Within r²SCAN, rhombohedral hafnium carbide (Hf$_8$C$_5$) (R-3m, #166) is found to have a volume per atom of 15.2 Å3/atom.
TiSn3S4TeSe3 (R3m) was studied in PET-OMat-S (machine-learned potential), where its bulk modulus equals 35 GPa.
monoclinic SnGeSi$_2$O$_8$ (Pm, #6) was studied in PBEsol+D3(BJ), where its direction-averaged hole mass m$_h$ (harmonic mean) equals 1.548 m₀.
Within RPBE, the neutral point defect V$_{\mathrm{P}}$ (site 2 of 2) in tetragonal YLaP$_2$O$_8$ (I-4m2, #119) (36-site supercell) is found to have a total spin magnetic moment of the cell of 5.001 μ_B and a largest local magnetic moment (spin contribution) of 1.127 μ_B.
Within DFT-LDA, orthorhombic tantalum niobium carbide (Ta$_2$NbC$_3$) (Immm, #71) (remark: doubtful: it includes the strain energy of another functional's geometry) is found to have a formation energy of -0.66 eV atom⁻¹.
Within GGA-PBE, the neutral point defect In$_{\mathrm{Sb}}$ (next to 1 Ga and 3 In) in rhombohedral indium gallium aluminum antimonide (In$_2$GaAlSb$_4$) (R3m, #160) (32-site supercell) is found to have a mean outward displacement of first-shell atoms from the defect site of -0.002 angstrom and a max. displacement of host atoms of 0.068 angstrom.
The point defect Al$_{\mathrm{Si}}$ in monoclinic GeSiN$_2$O (Cm, #8) (site fraction 1/6) was studied in GGA-PBE, where its energy of substitution equals 1.58 eV.
A Si dopant on an As site (site 3 of 4) in aluminum indium gallium arsenide AlInGa4As6 (Cm) (site fraction 1/18) was studied in GGA-PBEsol, where its calculated widest DOS gap near the Fermi level E$_F$ equals 0.413 eV and its calculated highest occupied to lowest unoccupied eigenvalue gap equals 0.000 eV.
Within DFT-LDA, a 2D sheet of monoclinic MoWS$_2$Te$_2$ (Cm, #8) (2L) is found to have an EA of 4.15 eV.
Within r²SCAN, the neutral point defect V$_{\mathrm{Sr}}$ in tetragonal GaSr$_2$SbO$_6$ (P4/mbm, #127) (40-site supercell) is found to have a largest local magnetic moment (spin contribution) of 0.257 μ_B.
Within optB88-vdW, a (110)-oriented surface of tetragonal titanium molybdenum nitride (TiMoN) (I4$_1$md, #109) (film thickness 5.9 Å) is found to have a density of electronic states g(E) within roughly 0.2 eV on either side of the Fermi level of 1.037 states/eV per atom.
monoclinic La$_4$N$_3$H$_2$F (P2/m, #10) was studied in GGA-PBEsol, where its volume per atom equals 16.7 Å3/atom.
Experiment gives ZnSe (F-43m) a surface energy of 0.6 J/m² ((110) face, fracture energy, fracture experiments). The (11-20) surface of wurtzite ZnSe (P63mc) (8.1 Å film) was studied in Stillinger-Weber (force field), where its γ$_{surf}$ equals 0.95 J m⁻².
The (100) surface of ZrO2 (P42/nmc) (10.9 Å film) was studied in HSE03 (remark: doubtful: the cells may differ in a second way, such as a distortion that only some of them made, so their differences needn't come from the stated change), where its IP equals 6.82 eV.
Experimentally, Pd (fcc, Fm-3m) has a mean surface energy of 2.1 J/m². Within GGA-PBEsol, the (111) fcc palladium surface (film thickness 8.9 Å) is found to have a γ$_{surf}$ of 1.71 J m⁻².
Within HSE, a neutral Si vacancy in SiGe (P3m1) (36-atom cell) is found to have a largest local magnetic moment (spin contribution) of 0.000 μ_B.